Calculated properties

We ran r2SCAN+D4 on Cs2La2ZnCdTe6 in Amm2, No. 38 (remark: doubtful: it includes the strain energy of another functional's geometry) and found that its energy of formation is -1.37 eV/atom.
We ran DFT-r2SCAN on BaSr3Si8 in R32, No. 155 and found that its energy of formation is -0.42 eV/atom.